We ran r2SCAN + spin-orbit coupling on InIrSe3 in R-3, #148 (remark: The undoped crystal's own electrons and holes change the coefficient by 10 μV/K or more up to 10¹⁸ per cm³ at 300 K, up to 10²⁰ at 600 K and up to 10²⁰ at 900 K, and the second set's often at heavier doping and lower temperature too. Those values, of which some even have their sign reversed, hang on the gap, and on giving electrons and holes the same relaxation time. r2SCAN usually makes a gap too narrow. HSE06 gives these bands a gap of 0.73 eV) and found that its undoped a-axis Seebeck coefficient at room temperature is -306 μV K⁻¹, its undoped a-axis Seebeck coefficient at 600 K is -124 μV K⁻¹, its undoped a-axis Seebeck coefficient at 900 K is -56 μV K⁻¹, its c-axis Seebeck coefficient αc (undoped, T = 300 K) is -405 μV K⁻¹, its c-axis Seebeck coefficient αc (undoped, T = 600 K) is -223 μV K⁻¹ and its c-axis Seebeck coefficient αc (undoped, T = 900 K) is -220 μV K⁻¹.